Simulation summary

Calculations on PtSr2Sb2 [C2/m] with r2SCAN+rVV10 yield a D(E_F) with spin-orbit interaction of 0.51 per eV per atom.